Calculated properties

HSE06 run on Cu1 Ta1 W2 (Fm-3m, no. 225) finished: mean Fermi velocity = 2.960 10⁵ m/s
PBEsol+SOC run on N2 Nb1 Zr1 (P-6m2, no. 187), lattice fixed to that of HfZrN2 (remark: doubtful) finished: mean Fermi velocity = 4.007 10⁵ m/s
PBEsol run on Cu1 V2 (Fmmm, no. 69), +2.4% (001) biaxial strain, out-of-plane dimension fixed finished: mean Fermi velocity = 3.186 10⁵ m/s, energy relative to the unstrained cell = 16.29 meV/atom, mean in-plane stress, positive in tension = 8.507 GPa
PBEsol run on NiAs-type ZrTe (remark: doubtful) finished: mean Fermi velocity = 3.533 10⁵ m/s
r²SCAN run on Pr1 Rb1 Se2 (R-3m, no. 166), under an applied pressure of 1 GPa finished: mean Fermi velocity = 0.604 10⁵ m/s, spin polarisation near the Fermi level = 100 %, largest spin moment on one atom = 1.878 μB
LDA run on Ba1 Pb1 Rh1 Sr1 (R3m, no. 160) (remark: doubtful) finished: mean Fermi velocity = 3.337 10⁵ m/s
LDA run on Ag1 Au2 Sb1 (P4/mmm, no. 123) finished: mean Fermi velocity = 9.363 10⁵ m/s
rev-vdW-DF2 run on Si1 Ti1 (P4/mmm, no. 123) (remark: doubtful) finished: mean Fermi velocity = 4.852 10⁵ m/s
r2SCAN+rVV10 run on Ta3Al (P4/mmm) (remark: doubtful) finished: mean Fermi velocity = 3.719 10⁵ m/s
r²SCAN run on Po1 Ti1 (P6_3/mmc, no. 194) finished: mean Fermi velocity = 1.328 10⁵ m/s
MVS run on L12 TiRh3 finished: mean Fermi velocity = 4.009 10⁵ m/s
HSE06 run on Al1 Ni1 Pt1 Ru1 (F-43m, no. 216) finished: mean Fermi velocity = 2.069 10⁵ m/s
r²SCAN run on Ga1 Si1 (I-4m2, no. 119) (remark: doubtful) finished: mean Fermi velocity = 12.14 10⁵ m/s
vdW-DF2 run on Ir2 Ni1 Pt1 (I-4m2, no. 119) finished: mean Fermi velocity = 3.371 10⁵ m/s
MS0 run on CsCl-type YbIn finished: mean Fermi velocity = 9.364 10⁵ m/s
HSE06 run on Po1 Zr1 (P6_3/mmc, no. 194), +0.5% [1-100] uniaxial strain (remark: doubtful) finished: mean Fermi velocity = 4.124 10⁵ m/s
vdW-DF3-opt2 run on As1 Ga2 P1 (P4/mmm, no. 123), lattice fixed to that of In2PAs finished: mean Fermi velocity = 6.482 10⁵ m/s
MN15-L run on Si (I4/mmm, no. 139) (remark: doubtful) finished: mean Fermi velocity = 17.89 10⁵ m/s
r²SCAN run on Hf1 N1 (P6_3/mmc, no. 194), -0.75% [0001] uniaxial strain (remark: doubtful) finished: mean Fermi velocity = 5.130 10⁵ m/s
HSE06 run on Cu3 Mg1 (Pm-3m, no. 221), lattice fixed to that of Cu3Ag (remark: doubtful) finished: mean Fermi velocity = 13.96 10⁵ m/s
BEEF-vdW run on Ca2In (I4/mmm) finished: mean Fermi velocity = 5.451 10⁵ m/s
PBEsol run on Rh1 Ta1 (P4/nmm, no. 129) (remark: doubtful) finished: mean Fermi velocity = 3.917 10⁵ m/s
WC run on ScAs (Pm-3m), on the lattice of ScSb (remark: doubtful) finished: mean Fermi velocity = 2.824 10⁵ m/s
PBEsol run on NiAs-type ScTe, sheared by +0.75% between the [1-100] and [11-20] axes (remark: doubtful) finished: mean Fermi velocity = 3.150 10⁵ m/s